| Formula | Space group | System | Method | Remark | Calculated band gap [eV] | experimental value |
|---|---|---|---|---|---|---|
| S4 Te1 Zn5 (100) | I-4m2, no. 119 | 3.9 Å slab | DFT-HSE06 | doubtful: the cells may differ in a second way, such as a distortion that only some of them made, so their differences needn't come from the stated change | 2.75 | - |
| Hf1 K2 S6 Sb2 | P-3, no. 147 | - | B3LYP+D3(BJ) | - | 2.97 | - |
| RuRh | C2 | (100) surface, 9.1 Å film | DFT (LDA) | - | 0.00 | - |
| bismuth tellurium iodide (BiTeI) | P3m1, no. 156 | nanosheet, number of layers: 3 | HSE06@PBE | - | 1.35 | bulk BiTeI (P3m1): band gap 0.38 eV |